DFT results

formula  space group  method  result
LaAcN2 (lanthanum actinium nitride)  Pna2_1, No. 33  r²SCAN+rVV10  crystallographic density D_x 7.07 g/cc; energy above the lowest-energy combination of other phases 44 meV per atom; cohesive energy per atom 5.84 eV atom⁻¹
ScPd3  P63/mmc  r2SCAN  crystallographic density D_x 9.57 g/cc; energy above the lowest-energy combination of other phases 20 meV per atom; cohesive energy per atom 4.93 eV atom⁻¹; density of states at the Fermi energy 0.29 per eV per atom